Calculated properties

## hydroxylated α-cristobalite SiO2(101) with 4.9 single silanols per nm², reaction O-SiMe2(NMe2)* + O3 → O-SiMe2(NMeCH2-OOOH)* (oxidant's insertion; following O-H* + SiMe2(NMe2)2 → O-SiMe2(NMe2)* + HNMe2; the grafted Si is bonded to one O of the surface), 1.63 nm² cell
rev-vdW-DF2//r²SCAN+rVV10 results
remark: not checked against measurements; a lower path may exist; one determinant describes ozone poorly
relative energy of the transition state (zero = separated reactants): -0.29 eV
reverse reaction barrier: 1.53 eV